{"compound": "InCl₃·HN(CH₃)₂ adduct preceding gas-phase protolysis to In(N(CH₃)₂)Cl₂ and HCl", "system": "calculated as a singlet", "method": "ωB97X-D3(BJ)", "In-Cl distance (bond that the reaction breaks) [Å]": 2.32, "In-Cl Mayer bond order (bond that the reaction breaks)": 0.97, "H-N distance (bond that the reaction breaks) [Å]": 1.02, "H-N Mayer bond order (bond that the reaction breaks)": 0.95, "In-N distance (bond that the reaction forms) [Å]": 2.25, "In-N Mayer bond order (bond that the reaction forms)": 0.43}